DFT results

monoclinic HfO2, nearest-neighbor Li_i–S_O pair by HSE06 (remark: S_O–Li_i(+7) may not be converged; the host may rearrange around S_O–Li_i(+7); the host may rearrange around S_O(+6); S_O(+6) may not be converged; a level of S_O–Li_i may be missing) => association energy ((S_O–Li_i)••••••• from S_O•••••• + Li_i•, positive if bound) -1.19 eV
tetragonal O5 Ta1 V1(001) surface (P4/n), terminated by O (out of 5 O) over Ta, 4 O (out of 5 O) and 2 V, from the bulk band edges by r2SCAN => E_vac − E_CBM 6.93 eV
triclinic Bi4 Hg3 Sb2(011) surface (P-1), terminated by a half layer of Hg over Bi2Sb, pattern: 1 of 2 that end so by r2SCAN+rVV10 => surface energy 0.44 J/m2
W0.75Rh0.25O2 (P42/mnm), random alloy by r2SCAN+U => mean magnitude of ms(Rh) inside atomic spheres 0.12 μ_B, mean magnitude of ms(W) inside atomic spheres 0.79 μ_B